Simulation summary

crystal & system & theory & remark & result \\
\hline
bare non-crystalline InGaZnO4 & surface Ga atom (bonded to 4 O, and to N of the adsorbate; 2.0 Å below the adsorbate-free surface's top heavy atom) beside intact adsorbed Hf(NMe2)4, adsorbate coverage of 0.86 per nm² & HSE06 ΔSCF on r2SCAN+rVV10 geometries & its lab check passed, but had no case like this; one small patch, and a learned potential made the glass; partly dissociated, with a bond stretched by over 18%; its calibration, in a metal, may not carry over & Ga 2p3/2 binding energy (referenced to the vacuum level of the adsorbate-free surface, calibrated to one measured line) 1123.22 eV \\
OH- and H-passivated Si(100)-2×1 (one of each per dimer, OH lining one side of the row and H the other) & Ga atom (bonded to 3 C, and to O of the surface) of intact adsorbed GaMe3, adsorbate coverage of 0.85 per nm² & HSE06 ΔSCF on r2SCAN+rVV10 geometries & its lab check passed, but had no case like this; its calibration, in a metal, may not carry over & Ga 2p3/2 binding energy (referenced to the vacuum level of the adsorbate-free surface, calibrated to one measured line) 1120.89 eV \\
a-HfO2 with OH coverage of 6.7 nm⁻² & Ga atom (bonded to 3 C, and to O of the surface) of intact adsorbed GaMe3, adsorbate coverage of 0.84 per nm² & r2SCAN ΔSCF on r2SCAN+rVV10 geometries & its lab check passed, but had no case like this; one small patch, and a learned potential made the glass; its calibration, in a metal, may not carry over & Ga 2p3/2 binding energy (referenced to the vacuum level of the adsorbate-free surface, calibrated to one measured line) 1120.47 eV \\
a-Al2O3 with OH coverage of 7.2 nm⁻² & Ga atom (bonded to 3 C, and to O of the surface) of intact adsorbed GaMe3, adsorbate coverage of 0.90 per nm² & PBEsol ΔSCF on r2SCAN+rVV10 geometries & its lab check passed, but had no case like this; one small patch, and a learned potential made the glass; the surface is metastable, as it has a lower form; its calibration, in a metal, may not carry over; a bond of the surface opens & Ga 2p3/2 binding energy (referenced to the vacuum level of the adsorbate-free surface, calibrated to one measured line) 1120.83 eV \\
bare β-Ga2O3(010) & surface Ga atom (bonded to 3 O, and to N of the adsorbate; 0.1 Å below the adsorbate-free surface's top heavy atom) beside the adsorbed product of the step SiMe3(NMe2) → SiMe3* + NMe2*, coverage 0.73 per nm² & r2SCAN ΔSCF on r2SCAN+rVV10 geometries & its lab check passed, but had no case like this; the surface is metastable, as it has a lower form; its calibration, in a metal, may not carry over; the product may have lower forms & Ga 2p3/2 binding energy (referenced to the vacuum level of the adsorbate-free surface, calibrated to one measured line) 1122.85 eV \\
amorphous SiO2 with 4.1 Si-CH3 per nm² & Ga atom (in a molecule with no bond to the surface; bonded to 3 C) of intact adsorbed GaEt3, coverage 0.69 per nm² & HSE06 ΔSCF on r2SCAN+rVV10 geometries & its lab check passed, but had no case like this; one small patch, and a learned potential made the glass; its calibration, in a metal, may not carry over & Ga 2p3/2 binding energy (referenced to the vacuum level of the adsorbate-free surface, calibrated to one measured line) 1121.25 eV \\
gaseous trimethylgallium (GaMe3) & Ga atom (bonded to 3 C), isolated, in vacuum & PBEsol ΔSCF on r2SCAN+rVV10 geometries & its lab check passed, but lacked some of these elements; its calibration, in a metal, may not carry over & Ga 2p3/2 XPS binding energy on the vacuum scale with single-line experimental calibration 1123.07 eV \\
F/GaN(0001) at θ = 0.75 F per surface Ga & - & PBEsol ΔSCF on r2SCAN+rVV10 geometries & its lab check passed, but had no case like this; the slab has an unscreened polarization field; its calibration, in a metal, may not carry over & Ga 2p3/2 core-electron binding energy (CEBE) in the slab interior at ~6 Å depth, referred to vacuum and anchored to one measured line 1123.95 eV \\
β-Si3N4(0001) surface with 6.0 NH2 and 6.0 NH groups per nm² & Ga atom (in C2H7GaN; bonded to N and C, and to 2 N of the surface) of the adsorbed product of the step N-GaEt2* + NH3 → N-GaEt(NH2)* + C2H6 (earlier: GaEt3 binds at N-H and loses Et as C2H6), adsorbate coverage of 0.67 per nm² & r2SCAN ΔSCF on r2SCAN+rVV10 geometries & its lab check passed, but had no case like this; its calibration, in a metal, may not carry over; the product may have lower forms & Ga 2p3/2 binding energy (referenced to the vacuum level of the adsorbate-free surface, calibrated to one measured line) 1120.68 eV \\
GaAs(100)-(2×2), ending in As dimers with one H each & - & PBEsol ΔSCF on r2SCAN+rVV10 geometries & its lab check passed, but had no case like this; its calibration, in a metal, may not carry over & Ga 2p3/2 core-electron binding energy (CEBE) in the slab interior at ~6 Å depth, referred to vacuum and anchored to one measured line 1121.33 eV; As 3d5/2 core-electron binding energy (CEBE) in the slab interior at ~6 Å depth, referred to vacuum and anchored to one measured line 45.55 eV \\